DFT results

Crystal & Symmetry & Method & Lowest zone-center optical phonon frequency (negative if imaginary) [cm^-1] \\
\hline
BeOsSi & I4mm & MACE-MPA-0 (machine-learned potential) & 221.6 \\
CsNaZn2P2 & P4mm & DFT (LDA) & 66.71 \\